Formula  System  Theory  Remark  ⁹³Nb principal hyperfine coupling constant of smallest magnitude [MHz]  Principal component of A(⁹³Nb) with the second-largest absolute value [MHz]  Largest-magnitude principal value of the ⁹³Nb hyperfine tensor [MHz]  Core-polarization contribution to the ⁹³Nb isotropic hyperfine coupling constant [MHz]
c-silicon  Nb_Si center, charge -1, spin 1, about Td symmetry, nucleus: Nb with 4 Si at 2.50 Å, part of the defect and with the most spin  HSE06 hybrid DFT  transition-metal guests' couplings missed their lab check; much of the isotropic part may be the PAW potential's error; the PAW potential put a test molecule's isotropic part far off; the orbital term is left out, and may be large  -32.6  -32.6  -32.6  -28.0